Simulation summary

| Crystal | Space group | System | Functional | Result |
|---|---|---|---|---|
| HfZr<sub>3</sub>Sn<sub>4</sub>Te<sub>16</sub> | - | 2D sheet | LDA | mean NN distance 2.862 Å; vertical height h between the lowest and highest atoms 3.550 Å; a 14.13 Å; cell parameter along the b axis 15.48 Å; avg. distance from Zr to its 6 NNs 2.859 Å; avg. distance from Hf to its 6 NNs 2.838 Å |
| FePtNi<sub>2</sub> | Pmmm | (110) face, thickness t = 6.3 Å | PBEsol | mean NN distance 2.484 Å; film thickness measured between the outermost atomic centers 4.250 Å; min. internuclear distance 2.445 Å |
| Ti | P6/mmm | (11-20) face, thickness t = 11.3 Å | PBEsol | mean NN distance 2.635 Å; film thickness measured between the outermost atomic centers 8.946 Å; min. internuclear distance 2.550 Å |
| Cd<sub>2</sub>ZnS<sub>2</sub>Se | P3m1 | (11-20) face, thickness t = 6.2 Å | PBE | mean NN distance 2.430 Å; film thickness measured between the outermost atomic centers 4.467 Å; min. internuclear distance 2.274 Å |
| PdSeS | Pca2<sub>1</sub> | (100) face, thickness t = 8.5 Å | PBEsol | mean NN distance 2.274 Å; film thickness measured between the outermost atomic centers 6.813 Å; min. internuclear distance 2.216 Å |
| CdHgTe2 | P3m1 | (11-20) surface, 9.2 Å film | PBEsol | mean NN distance 2.761 Å; film thickness measured between the outermost atomic centers 7.298 Å; min. internuclear distance 2.741 Å |
| LaY | P-6m2 | (11-20) face, thickness t = 5.3 Å | LDA | mean NN distance 3.335 Å; film thickness measured between the outermost atomic centers 3.594 Å; min. internuclear distance 3.301 Å |
| ZrTiTe<sub>4</sub> | P2/m | 2D sheet, thickness of 3 layers | PBE+D3(BJ) | mean NN distance 2.792 Å; vertical height h between the lowest and highest atoms 16.63 Å; mean interlayer d-spacing 6.488 Å |
| wurtzite GaN | P63mc | (10-10) surface, 13.8 Å film | PBEsol | mean NN distance 1.902 Å; film thickness measured between the outermost atomic centers 11.91 Å; min. internuclear distance 1.812 Å |
| Hg<sub>2</sub>SeTe | P3m1 | (11-20) face, thickness t = 6.6 Å | LDA | mean NN distance 2.624 Å; film thickness measured between the outermost atomic centers 4.923 Å; min. internuclear distance 2.564 Å |
| AuCd-type MoIr | - | (100) face, thickness t = 6.7 Å | PBE | mean NN distance 2.660 Å; film thickness measured between the outermost atomic centers 4.331 Å; min. internuclear distance 2.654 Å |
| CuPt-type InAlP<sub>2</sub> | - | (11-20) face, thickness t = 8.1 Å | PBE | mean NN distance 2.405 Å; film thickness measured between the outermost atomic centers 6.821 Å; min. internuclear distance 2.345 Å |